Simulation summary

## the reactant complex of the gas-phase reaction MoOCl4 + SiH(OSiH3)3 → MoH(O)Cl3 + SiCl(OSiH3)3, singlet; second reactant: a molecular model of a hydride; surface modeled: silica
PBE0-D3(BJ)//ωB97X-D3(BJ) results
remark: not checked against measurements
enthalpy relative to the separated reactants at 298 K: -41.5 kJ/mol

## oxidative-addition intermediate for Ni(CO)3(g) + SiH4(g) → NiH(SiH3)(CO)3(g), singlet state, old and new bonds both present
ωB97M-V//ωB97X-D3(BJ) results
remark: not checked against measurements
enthalpy relative to the separated reactants at 298 K: -30.0 kJ/mol

## the reactant complex of the gas-phase ligand exchange SiH3N(CH3)2 + AlCl3 → SiH2ClN(CH3)2 + AlHCl2, singlet
PBE0-D3(BJ)//ωB97X-D3(BJ) results
remark: not checked against measurements
enthalpy relative to the separated reactants at 298 K: -155.6 kJ/mol

## product complex of the gas-phase reaction MoOF4 + Si(OH)3(Si(OH)3) → MoO(Si(OH)3)F3 + SiF(OH)3, singlet; second reactant: a molecular model of an oxygen vacancy, which is an Si-Si bond; surface modeled: silica
r²SCAN-D4//ωB97X-D3(BJ) results
remark: not checked against measurements
enthalpy relative to the separated reactants at 298 K: -135.1 kJ/mol

## the product complex of the gas-phase abstraction IrF6 + SiH3 → IrF5 + SiH3F, triplet
PBE0-D3(BJ)//ωB97X-D3(BJ) results
remark: not checked against measurements; strong spin-orbit coupling is left out
enthalpy relative to the separated reactants at 298 K: -374.3 kJ/mol

## Ru(C6H6)···Si(OH)4 precursor complex en route to RuH(OSi(OH)3)(C6H6) in the gas phase, triplet; second reactant: a molecular model of a silanol, in a model with no Si-H; surface modeled: silica
ωB97M-V//ωB97X-D3(BJ) (ωB97X-V for some structures) results
remark: not checked against measurements
enthalpy relative to the separated reactants at 298 K: -69.6 kJ/mol

## product-complex minimum on the gas-phase potential energy surface for NH3 + Si(OCH3)(OSiH3)3 → CH3OH + Si(NH2)(OSiH3)3, singlet; second reactant: a molecular model of a methoxy group; surface modeled: silica
ωB97M-V//ωB97X-D3(BJ) results
remark: not checked against measurements
enthalpy relative to the separated reactants at 298 K: 16.4 kJ/mol

## reactant complex of the gas-phase reaction HfCpCl3 + Si(NH2)(OSiH3)3 → Hf(NH2)Cl3 + Si(OSiH3)3(cyclo[CHCHCHCHCH]), singlet; second reactant: a molecular model of an amino group on oxide; surface modeled: silicon oxynitride
r²SCAN-D4//ωB97X-D3(BJ) results
remark: not checked against measurements
enthalpy relative to the separated reactants at 298 K: -49.7 kJ/mol

## reactant complex of the gas-phase ligand exchange MoOF4 + SiH3N(CH3)2 → MoO(N(CH3)2)F3 + SiH3F, spin singlet
PW6B95-D3(BJ)//ωB97X-D3(BJ) results
remark: not checked against measurements
enthalpy relative to the separated reactants at 298 K: -80.5 kJ/mol

## the reactant complex of the gas-phase reaction MoOF4 + SiF(OH)(OSiH3)2 → MoO(OSiF(OSiH3)2)F3 + HF, singlet; second reactant: a molecular model of a silanol beside a fluoride; surface modeled: silica
r²SCAN-D4//ωB97X-D3(BJ) results
remark: not checked against measurements
enthalpy relative to the separated reactants at 298 K: -68.3 kJ/mol

## reactant-side complex (MoOCl4 + Si(NH2)(OSiH3)3 → MoO(NH2)Cl3 + SiCl(OSiH3)3, gas phase), singlet; second reactant: a molecular model of an amino group on oxide; surface modeled: silicon oxynitride
ωB97M-V//ωB97X-D3(BJ) results
remark: not checked against measurements
enthalpy relative to the separated reactants at 298 K: -83.1 kJ/mol

## the reactant complex of the gas-phase reaction Hf(CH3O)3Cp + SiH(OSiH3)3 → Hf(Si(OSiH3)3)(CH3O)2Cp + CH3OH, singlet; second reactant: a molecular model of a hydride; surface modeled: silica
r²SCAN-D4//ωB97X-D3(BJ) results
remark: not checked against measurements
enthalpy relative to the separated reactants at 298 K: -47.2 kJ/mol

## intermediate in the gas-phase formation of GaClF2 and AlCl2F from GaF3 and AlCl3 via ligand exchange, singlet state, old and new bonds both present
ωB97M-V//ωB97X-D3(BJ) results
remark: not checked against measurements
enthalpy relative to the separated reactants at 298 K: -184.2 kJ/mol

## the reactant complex of the gas-phase reaction Ru(C2H5)Cp(CO)2 + cyclo[OSiH2OSiH2OSiH2OSiH2] → Ru(OSiH2OSiH2OSiH2OSiH2CH2CH3)Cp(CO)2, singlet; second reactant: a molecular model of a siloxane ring of four Si; surface modeled: silica
ωB97M-V//ωB97X-D3(BJ) results
remark: not checked against measurements
enthalpy relative to the separated reactants at 298 K: -26.1 kJ/mol

## pre-reactive complex for the protonolysis reaction MoOF4 + CH3OH → MoO(CH3O)F3 + HF in the gas phase, spin singlet
r²SCAN-D4//ωB97X-D3(BJ) results
remark: not checked against measurements
enthalpy relative to the separated reactants at 298 K: -75.0 kJ/mol

## product complex of the gas-phase reaction Zr(N(CH3)2)4 + SiH(NH2)3 → ZrH(N(CH3)2)3 + Si(NH2)3(N(CH3)2), singlet; second reactant: a molecular model of a hydride on nitride; surface modeled: silicon nitride
r²SCAN-D4//ωB97X-D3(BJ) results
remark: not checked against measurements
enthalpy relative to the separated reactants at 298 K: -43.5 kJ/mol

## the reactant complex of the gas-phase ligand exchange SiH(N(CH3)2)3 + AlH3 → SiH2(N(CH3)2)2 + AlH2(N(CH3)2), singlet
PW6B95-D3(BJ)//ωB97X-D3(BJ) results
remark: not checked against measurements
enthalpy relative to the separated reactants at 298 K: -115.3 kJ/mol

## gas-phase AlH(CH3)2···SiH2I2 adduct formed prior to ligand exchange to AlH(CH3)I and SiH2ICH3, spin singlet
ωB97M-V//ωB97X-D3(BJ) results
remark: not checked against measurements
enthalpy relative to the separated reactants at 298 K: -27.4 kJ/mol

## product complex of the gas-phase ligand exchange SiH3N(CH3)2 + Al(C2H5)3 → SiH2(CH2CH3)(N(CH3)2) + AlH(C2H5)2, spin singlet
PBE0-D3(BJ)//ωB97X-D3(BJ) results
remark: not checked against measurements
enthalpy relative to the separated reactants at 298 K: -113.4 kJ/mol

## the reactant complex of the gas-phase abstraction WO2Cl2 + H → WO2Cl + HCl, doublet
PBE0-D3(BJ)//ωB97X-D3(BJ) results
remark: not checked against measurements; strong spin-orbit coupling is left out
enthalpy relative to the separated reactants at 298 K: -1.7 kJ/mol

## complex of NbBr4 with CH3Br produced in the gas-phase abstraction reaction between NbBr5 and CH3, doublet state
PBE0-D3(BJ)//ωB97X-D3(BJ) results
remark: not checked against measurements
enthalpy relative to the separated reactants at 298 K: -114.2 kJ/mol

## product complex of the gas-phase silylation Ir(Me-amd)(CO)2 + SiH4 → Ir(SiH3)(CO)2 + HMe-amd, singlet; HMe-amd: N,N'-dimethylacetamidine, Me-amd: N,N'-dimethylacetamidinate
r²SCAN-D4//ωB97X-D3(BJ) results
remark: not checked against measurements
enthalpy relative to the separated reactants at 298 K: -60.4 kJ/mol

## pre-reaction complex of the gas-phase oxidative addition RhCl3 + HCl → RhHCl4, spin singlet
r²SCAN-D4//ωB97X-D3(BJ) results
remark: not checked against measurements; a ground state's spin is unsure
enthalpy relative to the separated reactants at 298 K: -47.8 kJ/mol

## the product complex of the gas-phase silylation Al(CH3)2Cl + SiH4 → Al(SiH3)(CH3)2 + HCl, singlet
r²SCAN-D4//ωB97X-D3(BJ) results
remark: not checked against measurements
enthalpy relative to the separated reactants at 298 K: 144.2 kJ/mol